## KF (Fm-3m)
r²SCAN+rVV10 results
static k value: 5.2
experiment: static permittivity = 5.46

## Y2Mo4O15 (P21/c), on the r2SCAN structure
B3LYP results
computed E_g (direct): 5.19 eV